Computed values

MgCd3STe3 (space group P3m1)
functional: MACE-MPA-0 (machine-learned potential)
lowest optical phonon at the zone centre (negative if imaginary): 22.58 cm⁻¹

CaHgI2 (space group R-3m), +4.5% biaxial strain in the (11-20) plane
functional: DFT-PBEsol
lowest optical phonon at the zone centre (negative if imaginary): 10.17 cm⁻¹
mean electronic relative permittivity: 3.807
long-wavelength refractive index (mean over directions): 1.951

Ba3Ti2SnO9 (space group P-3m1, no. 164)
functional: DFT-PBEsol
lowest optical phonon at the zone centre (negative if imaginary): 85.62 cm⁻¹
mean electronic relative permittivity: 5.735
long-wavelength refractive index (mean over directions): 2.395
birefringence (extraordinary less ordinary index): -0.023

Mg2InNbO6 (space group R3, no. 146), on the lattice of Mg2LaNbO6
functional: DFT (r2SCAN)
lowest optical phonon at the zone centre (negative if imaginary): 149.0 cm⁻¹

1T-PdSe2 (space group P-3m1, no. 164), at 4 GPa
functional: optPBE-vdW
remark: doubtful: the k-mesh, or the interpolation on it, may be too coarse
lowest optical phonon at the zone centre (negative if imaginary): 106.2 cm⁻¹

MgZn2Se2Te (space group Imm2, no. 44)
functional: DFT (r2SCAN)
lowest optical phonon at the zone centre (negative if imaginary): 57.98 cm⁻¹

Ru5Ge2Si3 (space group P4/mmm, no. 123)
functional: DFT-PBEsol
lowest optical phonon at the zone centre (negative if imaginary): 65.55 cm⁻¹
resistivity from phonons at 300 K (in the basal plane): 4.890 μΩ cm
resistivity from phonons at 300 K (along c): 5.922 μΩ cm
electron-phonon coupling constant λ: 0.170
electrons' mean free path at 300 K: 33.12 nm

CaCu2SiS4 (space group I-42m)
functional: DFT-PBEsol
lowest optical phonon at the zone centre (negative if imaginary): 57.31 cm⁻¹
mean electronic relative permittivity: 7.069
long-wavelength refractive index (mean over directions): 2.659